First-principles data

1. 2×1 reconstruction of Si(100) with one OH and one H coadsorbed on each dimer and OH at the same end of every dimer in a row, MoCl5 adsorbed on a full inhibitor layer of (dimethylamino)trimethylsilane (bound by SiMe3(NMe2) + H* → SiC3H9* + C2H7N; 3.4 per nm²), less one molecule per cell,, 1.18 nm² supercell: r²SCAN+rVV10 (remark: not checked against measurements; an electron may have moved between the precursor and the surface) molecular ΔE_ads (negative for binding) -1.16 eV
2. non-crystalline HfO₂ with 6.7 surface OH groups per square nanometer, reaction O-H* + HfCpCl3 → O-Hf(C5H5)Cl2* + HCl (HfCpCl3 = trichloro(cyclopentadienyl)hafnium) at a full inhibitor layer of aniline (bound by aniline + OH* → C6H6N* + H2O; 4.2 per nm²), 1.19 nm² supercell: ωB97M-V//r²SCAN+rVV10 (remark: not checked against measurements; a higher saddle may lie on the way; from a constrained structure, not a true saddle; one patch of a glass that a learned potential made; the products lie above the transition state) energy of the transition state with respect to the separated reactants 1.65 eV, shift of the transition-state energy by the inhibitor, inhibited less uninhibited surface, each at its best site 2.81 eV
3. bare Cu(111), reaction HfCl4 → HfCl3* + Cl* at a full inhibitor layer of benzoic acid (bound by PhCOOH → C7H5O2* + ½ H2; 5.4 per nm²), less one molecule per cell,, 1.48 nm² cell: optB88-vdW//r²SCAN+rVV10 (remark: not checked against measurements; the inhibitors move aside, over an unknown barrier; the top may be a constrained point on the way into the layer) energy of the transition state with respect to the separated reactants 0.92 eV, shift of the transition-state energy by the inhibitor, inhibited less uninhibited surface, each at its best site 1.63 eV
4. hydroxylated (0001) face of hexagonal wurtzite ZnO with OH in bridging positions at 5.6 groups per nm², reaction C4H9S* → C4H8 + SH* at a full inhibitor layer of butanethiol (bound by BuSH + OH* → C4H9S* + H2O; 5.5 per nm²), 1.44 nm² supercell: transition-state theory on rev-vdW-DF2//r²SCAN+rVV10 (remark: r2SCAN+rVV10 missed its lab check on layers' densities and losses; the polar slab has an unscreened field) log10 of the site-normalized net reaction rate in s⁻¹ at 150 °C, with competing channels neglected -16.5, log10 of the site-normalized net reaction rate in s⁻¹ at 250 °C, with competing channels neglected -10.7, log10 of the site-normalized net reaction rate in s⁻¹ at 350 °C, with competing channels neglected -6.7, log10 of the site-normalized net reaction rate in s⁻¹ at 450 °C, with competing channels neglected -3.8